First-principles data

| Crystal | Space group | System | Method | Remark | Result |
|---|---|---|---|---|---|
| tantalum-doped rutile GeO2 (P42/mnm), 6.25% Ge-site substitution, 2.2×10²¹ cm⁻³ | - | periodic charge-neutral doping, pristine r2SCAN lattice constants, SOC not included | TASK on r²SCAN geometries | not checked against measurements | magnetic moment per dopant 1 μB; magnetic moment on Ta 0.76 μB; magnetic moment on Ta's neighbors -0.12 μB |
| bare anatase TiO2(101) | - | C atom (in C6H18HfN3; bonded to 3 H and N; one of 6 alike) of the adsorbed product of the step Hf(NMe2)4 → Hf(NMe2)3* + NMe2*, coverage 0.86 per nm² | HSE06 ΔSCF on r²SCAN+rVV10 geometries | not checked against measurements; the product may have lower forms | core-level C 1s binding-energy shift (relative to C bonded to 3 H and N in gaseous Hf(NMe2)4, a mean over 8 such atoms) -0.17 eV |
| wurtzite GaN | P63mc | F on N's site next to Zn on Ga's site, charge 0, spin 1/2, about C1 symmetry, nucleus: Ga with 3 N at 1.95 to 1.96 Å, with the most spin | DD-PBE0 on HSE06 geometries | this charge is never the stable one; the isotropic part lacks core polarization | isotropic ⁶⁹Ga hyperfine coupling a 2110 MHz; axial ⁶⁹Ga hyperfine coupling b (A∥ = a + 2b) 84.8 MHz |
| gaseous AlMe(OH)2 | - | name: dihydroxo(methyl)aluminium | G0W0@ωB97X-D3(BJ)//ωB97X-D3(BJ) | not checked against measurements | binding energy of occupied level 8 (counted from the highest, with levels of like energy grouped) 17.5 eV; binding energy of occupied level 9 (counted from the highest, with levels of like energy grouped) 22.3 eV; binding energy of occupied level 10 (counted from the highest, with levels of like energy grouped) 30.6 eV |
| SiFI2* dissociation to SiI2* and F* on NiSi(010) with mixed Ni/Si termination (indexed with b < a < c) | - | - | RPBE//rev-vdW-DF2 | not checked against measurements | reaction energy (each species adsorbed separately) -0.79 eV |
| Mg3CdTe4 | P-43m | C on Cd's site, an ordered alloy | r²SCAN+rVV10 with HSE06 band edges | spin-orbit coupling matters here, and is left out; a charge may not be stable; the host's gap may be too narrow | transition level above valence band (0/-1) 2.24 eV; transition level below conduction band (0/-1) 0.52 eV; transition level above valence band (-1/-2) 2.44 eV; transition level below conduction band (-1/-2) 0.31 eV |
| bare Re(0001) | - | ordered monolayer of the phosphonic acid C4H11O3P (R-PO(OH)2 → RPO3H* + ½ H2, R = butyl), 3.81 molecules per nm², 1 per cell | optB88-vdW on rev-vdW-DF2 geometries | this kind of calculation missed its lab check; such changes were mostly too negative; noisy by about 0.05 eV | change in work function on coating -2.47 eV |
| hexagonal Os | P63/mmc | unsupported 0.65-nm-thick nanosheet with (0001) faces, made, slab of 3 atomic layers, ordered F adlayer (7.7 atoms/nm²) on the top surface | PBEsol on rescaled r²SCAN geometries | this method missed its lab check on elements' work functions | work function (mean of the top and bottom faces) 6.20 eV |
| cubic AlIr | Pm-3m | vacancy-mediated Si diffusion, on the Al sublattice, in a pair with one Al vacancy | RPBE on r²SCAN geometries | not checked against measurements | solute-vacancy binding energy (positive if they attract) 0.28 eV |
| W in place of Al at the coincident-lattice interface between the Al-terminated (001) face of θ-CuAl2 and the Ta-terminated (0001) face of WC-type TaN | - | area per solute 1.08 nm², supercell with 3:15 surface cells, rotation angle 15°, in-plane strains in TaN of 0.1% and -3.7% | r²SCAN | this method missed its lab check; an idealized interface, with no sites tried inside the TaN; a lower, rearranged form isn't counted; the host has moments that may be an artifact; the conductor would break within itself first; the fracture surfaces are metastable | Rice-Wang change in the work of separation per solute atom (negative if embrittling) (solute on the TaN fracture surface) 1.66 eV; change in the work of separation per area (solute on the TaN fracture surface) 0.25 J/m² |
| fluorinated monoclinic HfO2(001) surface with 7.6 bridging F atoms per nm² | - | Hf atom (bonded to 3 N and 5 C, and to O and F of the surface) of intact adsorbed HfCp(NMe2)3, adsorption density 0.95 nm⁻² | HSE06 ΔSCF on r²SCAN+rVV10 geometries | its lab check passed, but had no case like this; one of several forms of this termination; the surface is metastable, as it has a lower form; its calibration, in a metal, may not carry over; less sure for a transition metal in a compound | core-level Hf 4f7/2 binding energy (from the vacuum level of the adsorbate-free surface, calibrated to one measured line) 22.06 eV |
| amorphous indium gallium oxide with an atomic In:Ga ratio of 1:2 | - | O atom (bonded to 2 In and 1 Ga; 2.83 Å from the defect) at an O vacancy (charge 0; the missing O was bonded to 3 Ga; nearest metals Ga at 1.5 Å, Ga at 1.6 Å, Ga at 2.6 Å, In at 3.1 Å and Ga at 3.4 Å) | HSE06 on r²SCAN geometries | such values missed their lab check; a learned potential made the glass | quadrupole coupling C_Q of ¹⁷O 5.72 MHz |
| bare Si0.5Ge0.5(100), with buckled dimers (p(2×2)) | - | F atom (bonded to Si of the surface) of reacted WF6 (split into F5W (on Ge and Si) and F (on Si)), coverage 0.82 per nm² | HSE06 ΔSCF on r²SCAN+rVV10 geometries | its lab check passed, but had no case like this; one random arrangement of the alloy; other products may be lower; less sure, as electrons probably drifted into a level that the hole pulls down | core-level F 1s binding energy (from the vacuum level of the adsorbate-free surface, calibrated to one measured line) 690.13 eV |
| HfO2 in the orthorhombic Pbcn structure with 9.38% Y and 9.38% V substitution on the cation sublattice | - | zero stress, one Hf26Y3V3O64 special quasirandom structure (SQS) | r²SCAN+rVV10 | not checked against measurements | energy relative to the polar Pca21 phase 35.2 meV per formula unit |
| amorphous InGaZnO4 with a low mass density of 4.75 g cm⁻³ | - | O atom (bonded to 2 Ga and 1 Zn; 2.95 Å from the defect) at an O vacancy with one H 4.1 Å away (charge +1; as H on metal; the missing O was bonded to 2 Ga and 1 Zn; the metals nearest to the vacant site are Zn at 2.0 Å, Ga at 2.5 Å, Ga at 3.3 Å, In at 3.6 Å and In at 3.7 Å) | r²SCAN | such values missed their lab check; a learned potential made the glass; includes a lasting rearrangement of the glass | quadrupole coupling C_Q of ¹⁷O 4.62 MHz; field-gradient asymmetry η 0.88 |
| bare W(110) | - | Si atom (bonded to 2 H and 2 I, and to 4 W of the surface) of intact adsorbed SiH2I2, coverage 0.88 per nm² | RPBE ΔSCF on r²SCAN+rVV10 geometries | not checked against measurements; at best metastable, as a reacted form is lower | core-level Si 2p3/2 binding-energy shift (relative to Si bonded to 2 H and 2 I in gaseous SiH2I2, after adding the adsorbate-free surface's work function) -2.86 eV |